DFT results

optB88-vdW//rev-vdW-DF2 run on COOH on Rh(111) with 1.3 hfac nm⁻² preadsorbed, 1.57 nm² cell, hfac: hexafluoroacetylacetonate (remark: the same calculation in rev-vdW-DF2 missed its lab check on clean surfaces) finished: formation energy (against H2O(g), CH4(g) and H2(g)) = 0.86 eV
optB88-vdW//rev-vdW-DF2 run on CH3C(CH)O/Ir(100) (remark: the same calculation in rev-vdW-DF2 missed its lab check) finished: formation energy (against CH4(g), H2O(g) and H2(g)) = 1.81 eV
rev-vdW-DF2 run on CH3NCH adsorbed on Al/Cu-terminated θ-CuAl2 (101) slab (remark: this method missed its lab check) finished: formation energy (against CH4(g), NH3(g) and H2(g)) = 2.08 eV